PBEsol+DMFT predicts that orthorhombic Pt5Rh (Cmmm, orthorhombic) (+1.5% biaxial strain in the (010) plane) has a max. long-lived d moment (PM state) of 0.289 μ_B, a largest instantaneous d-shell magnetic moment of 1.302 μ_B and a quasi-particle mass in units of the bare band mass of 1.082.